Si32P4O74 model of phosphosilicate glass with one phosphorus atom per eight silicon atoms, one HF molecule, at one cell's bottleneck, centred 2.12 Å from the nearest atom of the undisturbed glass, closest contact H to O 1.96 Å; rev-vdW-DF2 on r2SCAN+rVV10 geometries (remark: not checked against measurements; the glass is a bond-switching model; a lower path may be missing); energy barrier for permeation from the gas phase to the highest saddle point on the most favourable path through the glass 0.03 eV; E_a for diffusion (highest transition state on the easiest route through the glass vs. the most stable site) 0.69 eV
amorphous SiBCN with 8% H (modelled as Si28B24N54C8H10), one CO molecule, at one cell's bottleneck, in a ring of 8 Si, 3 B and 11 N atoms, centred 2 Å from the nearest atom of the undisturbed glass, closest contact O to H 2.20 Å; r2SCAN on r2SCAN+rVV10 geometries (remark: not checked against measurements; the glass is a bond-switching model; for the intact gas, which may also react with the glass); energy barrier for permeation from the gas phase to the highest saddle point on the most favourable path through the glass 1.28 eV
amorphous SiO2 (densified), one CH4 molecule, at one cell's bottleneck, in a ring of 10 Si and 10 O atoms, centred 2.04 Å from the nearest atom of the undisturbed glass, closest contact H to O 2.18 Å; r2SCAN on r2SCAN+rVV10 geometries (remark: not checked against measurements; the glass is a bond-switching model); energy barrier for permeation from the gas phase to the highest saddle point on the most favourable path through the glass 2.33 eV; E_a for diffusion (highest transition state on the easiest route through the glass vs. the most stable site) 2.24 eV
SiOCN glass (H atomic fraction 11%, model stoichiometry Si40O40N18C10H14), one NO molecule; PBE0-D3(BJ) on r2SCAN+rVV10 geometries (remark: not checked against measurements; the glass is a bond-switching model; the search can miss sites where the gas takes an electron or reacts; in some cells the top is approximate, as no saddle converged, or the gas only turns or shifts at the saddle); activation energy for permeation, from the gas phase to the top of the easiest path through the glass (median of 5 cells) 0.53 eV; median percolation barrier for diffusion through 5 glass cells, each measured from its deepest site 0.86 eV
borophosphosilicate glass with a 3:2:14 molar ratio of boron to phosphorus to silicon (model composition Si28B6P4O75), one NH3 molecule, at one cell's bottleneck, in a ring of 5 Si, 1 B, 1 P and 7 O atoms, centred 2.14 Å from the nearest atom of the undisturbed glass, closest contact H to O 2.12 Å; r2SCAN+rVV10 (remark: not checked against measurements; the glass is a bond-switching model; a lower path may be missing); energy barrier for permeation from the gas phase to the highest saddle point on the most favourable path through the glass 0.30 eV; E_a for diffusion (highest transition state on the easiest route through the glass vs. the most stable site) 1.28 eV; ZPE correction to the activation energy of permeation 0.13 eV
H-free amorphous silicon oxycarbide with 9 at.% C (Si42C10O64 model), one NO molecule, at one cell's bottleneck, centred 2.82 Å from the nearest atom of the undisturbed glass, closest contact N to O 2.87 Å; PBE0-D3(BJ) on r2SCAN+rVV10 geometries (remark: not checked against measurements; the glass is a bond-switching model; the search can miss sites where the gas takes an electron or reacts; what the saddle joins is unconfirmed; the top is approximate, as no saddle converged); energy barrier for permeation from the gas phase to the highest saddle point on the most favourable path through the glass -0.16 eV; E_a for diffusion (highest transition state on the easiest route through the glass vs. the most stable site) 0.14 eV
amorphous organosilicate dielectric (SiCOH) averaging 0.67 methyl groups per silicon atom (simulated as Si27C18O45H54), one He atom; rev-vdW-DF2 on r2SCAN+rVV10 geometries (remark: not checked against measurements; the glass is a bond-switching model; in some cells the gas only turns or shifts at the saddle, or a lower path may be missing, or what the saddle joins is unconfirmed, or the barrier is only a lower bound for its path); activation energy for permeation, from the gas phase to the top of the easiest path through the glass (median of 5 cells) 0.11 eV; median percolation barrier for diffusion through 5 glass cells, each measured from its deepest site 0.16 eV
hydrogenated amorphous silicon nitride (SiN:H) with 20% H (modelled as Si44N62H26), one Xe atom, at one cell's bottleneck, in a ring of 7 Si and 7 N atoms, centred 1.38 Å from the nearest atom of the undisturbed glass, closest contact Xe to H 2.28 Å; r2SCAN+rVV10 (remark: not checked against measurements; the glass is a bond-switching model; bonds of the glass change); energy barrier for permeation from the gas phase to the highest saddle point on the most favourable path through the glass 6.35 eV; ZPE correction to the activation energy of permeation 0.02 eV
amorphous SiC:H with a hydrogen content of 42 at.% (simulation cell Si40C44H60), one CO2 molecule, at one cell's bottleneck, centred 1.45 Å from the nearest atom of the undisturbed glass, closest contact O to H 2.07 Å; rev-vdW-DF2 on r2SCAN+rVV10 geometries (remark: not checked against measurements; the glass is a bond-switching model; for the intact gas, which may also react with the glass; the barrier is only a lower bound for its path); energy barrier for permeation from the gas phase to the highest saddle point on the most favourable path through the glass 1.90 eV; E_a for diffusion (highest transition state on the easiest route through the glass vs. the most stable site) 2.30 eV
OSG (SiCOH) with one methyl group per three Si atoms (modeled as Si30C10O55H30), one Cl2 molecule, at one cell's bottleneck, centred 1.52 Å from the nearest atom of the undisturbed glass, closest contact Cl to H 2.46 Å; PBE0-D3(BJ) on r2SCAN+rVV10 geometries (remark: not checked against measurements; the glass is a bond-switching model; a lower path may be missing); energy barrier for permeation from the gas phase to the highest saddle point on the most favourable path through the glass 0.49 eV; E_a for diffusion (highest transition state on the easiest route through the glass vs. the most stable site) 0.96 eV